{"formula": "Cd-substituted 4H-SiC (P63mc, dopant concentration 7.6×10²⁰ cm⁻³, 1.56% of C positions)", "case": "neutral impurity under periodic boundary conditions, hexagonal-layer site surrounded by 4 Si, site-symmetry group 3m, cell held at the undoped r2SCAN lattice, without spin-orbit coupling", "xc": "LAK on r2SCAN geometries", "remark": "not checked against measurements", "computed mean energy of the second-lowest minority-spin Cd p level in the gap (above the valence band edge) [eV]": 2.74, "computed bottom of the second-lowest minority-spin Cd p level in the gap (above the valence band edge) [eV]": 2.49, "computed top of the second-lowest minority-spin Cd p level in the gap (above the valence band edge) [eV]": 2.95, "filling of the second-lowest minority-spin Cd p level in the gap [%]": 0.0, "share on Cd of the second-lowest minority-spin Cd p level in the gap [%]": 29}